Calculated properties

r²SCAN predicts that thorium silicide (Th2Si) (space group I4/mcm) has a mass density of 9.99 g/cm^3, a crystal binding energy relative to isolated atoms of 6.07 eV atom⁻¹ and an electronic density of states at the Fermi level N(EF) of 0.583 per eV per atom.

r²SCAN gives Fe2F5 (space group P2/m) a mass density of 4.30 g/cm^3, a crystal binding energy relative to isolated atoms of 4.41 eV atom⁻¹ and an electronic density of states at the Fermi level N(EF) of 0.37 per eV per atom.

GGA-PBE predicts that Li3Ni2Ga3 intermetallic (space group Pn-3m) has a V/N of 12.8 Å3/atom.

PBE0 gives boron phosphate (BPO4) (space group C222_1) a formation enthalpy of -2.40 eV atom⁻¹.

vdW-DF3-opt2 gives cesium tin nitride (CsSnN) (space group F-43m) a formation enthalpy of -0.06 eV atom⁻¹.

r²SCAN predicts that titanium difluoride (TiF2) (space group Fm-3m) has a mass density of 4.21 g/cm^3, a signed distance to the hull of all other phases (positive above) of 51 meV atom⁻¹ and a crystal binding energy relative to isolated atoms of 5.36 eV atom⁻¹. Measurements on TiF2 (phase not stated) find a density of 3.79 g/cm³ (powder, 298 K).

r²SCAN predicts that LaCoAl3 intermetallic (space group I4mm) has a V/N of 19.4 Å3/atom.

r²SCAN gives FeCo6Ga intermetallic (space group P-6m2) a maximum local magnetic moment of 2.95 μB, a spontaneous magnetization of 1.70 T, a magnitude of the spin polarization at the Fermi level of 66 % and an energy change from FM to the most stable non-FM ordering of 95 meV per magnetic atom.

diffusion Monte Carlo on cohesion (with LDA's fixed nodes) predicts that Na4SrSI4 (space group Pmmn) has a DMC atomization energy per atom of 3.12 eV atom⁻¹.

GGA-PBEsol predicts that ZnBe2N2 (space group P-3m1) has a V/N of 8.3 Å3/atom.

r²SCAN predicts that Al1 Ge1 O6 Sb1 (space group P312) has a mass density of 6.09 g/cm^3, a signed distance to the hull of all other phases (positive above) of 53 meV atom⁻¹ and a crystal binding energy relative to isolated atoms of 5.11 eV atom⁻¹.

r²SCAN predicts that Os3Al5 (space group P4/mmm) has a mass density of 10.68 g/cm^3, a signed distance to the hull of all other phases (positive above) of 7 meV atom⁻¹, a crystal binding energy relative to isolated atoms of 5.88 eV atom⁻¹ and an electronic density of states at the Fermi level N(EF) of 0.19 per eV per atom.